First-principles data

Mo(110)-(2×1)-O (θ = 1/2, 3-fold hollow sites), surface Mo atom (bonded to O and 10 Mo, and to O of the adsorbate; 1.0 Å below the adsorbate-free surface's top heavy atom) beside intact adsorbed AlMe2(OiPr), coverage 0.89 × 10¹⁴ cm⁻² by r²SCAN+rVV10 (remark: at best metastable, as a reacted form is lower) -> bond length Mo-O 2.05 Å, shortest bond length Mo-Mo 2.56 Å, longest bond length Mo-Mo 3.22 Å, bond length Mo-O (to the adsorbate) 2.34 Å